Computed values

SiS [Cmcm]
functional: a fit to the RPA's screening (on r²SCAN's bands)
screening parameter: 1.18 Å⁻¹

Ag<sub>3</sub>SbS<sub>4</sub> [Pmn2<sub>1</sub>]
functional: a fit to the RPA's screening (on r²SCAN's bands)
screening parameter: 1.23 Å⁻¹

CsCuZrS<sub>3</sub> [Cmcm]
functional: a fit to the RPA's screening (on r²SCAN's bands)
screening parameter: 1.26 Å⁻¹

thortveitite (Sc2Si2O7) [C2/m]
functional: a fit to the RPA's screening (on r²SCAN's bands)
screening parameter: 1.44 Å⁻¹

K2GeSi6O15 [P-1]
functional: a fit to the RPA's screening (on r²SCAN's bands)
screening parameter: 1.41 Å⁻¹

InAl<sub>2</sub>As<sub>3</sub> [Cc]
functional: a fit to the RPA's screening (on r²SCAN's bands)
screening parameter: 1.17 Å⁻¹

MgZnS2 [Pna21]
functional: a fit to the RPA's screening (on r²SCAN's bands)
screening parameter: 1.23 Å⁻¹

CaSeO4 [I41/a]
functional: a fit to the RPA's screening (on r²SCAN's bands)
screening parameter: 1.47 Å⁻¹

Mg<sub>2</sub>ZnS<sub>3</sub> [Cc]
functional: a fit to the RPA's screening (on r²SCAN's bands)
screening parameter: 1.22 Å⁻¹

As4Se5 [P21]
functional: a fit to the RPA's screening (on r²SCAN's bands)
screening parameter: 1.16 Å⁻¹

chalcopyrite CuAlS<sub>2</sub> [I-42d]
functional: a fit to the RPA's screening (on r²SCAN's bands)
screening parameter: 1.28 Å⁻¹

Al<sub>2</sub>SiTe [I-42d]
functional: a fit to the RPA's screening (on r²SCAN's bands)
screening parameter: 1.14 Å⁻¹

Cd<sub>2</sub>UO<sub>5</sub> [C2/c]
functional: a fit to the RPA's screening (on r²SCAN's bands)
screening parameter: 1.39 Å⁻¹

Os<sub>2</sub>Ge<sub>3</sub> [P-4c2]
functional: a fit to the RPA's screening (on r²SCAN's bands)
screening parameter: 1.44 Å⁻¹

GaSi<sub>2</sub>O<sub>6</sub> [P-1]
functional: a fit to the RPA's screening (on r²SCAN's bands)
screening parameter: 1.40 Å⁻¹

CuMg<sub>2</sub>GaSe<sub>4</sub> [I-4]
functional: a fit to the RPA's screening (on r²SCAN's bands)
screening parameter: 1.17 Å⁻¹